## trigonal SnS2 (0001)/orthorhombic MoO3 (100) interface
r2SCAN+rVV10 with HSE06 band edges results
valence offset (film less substrate): 2.13 eV
conduction offset (film less substrate): 1.21 eV

## film of tetragonal SnO2 (100) on trigonal MgBr2 (0001)
r2SCAN+rVV10 results
work of separation: 0.241 J/m²
shortest distance across: 3.19 Å
interface dipole: 0.466 eV

## titanium vanadium carbide (TiV2C) (space group #129)
r²SCAN results
net magnetic moment: 0.00 μB/atom

## Rh3InSn (space group R-3m)
r²SCAN results
net magnetic moment: 0.00 μB/atom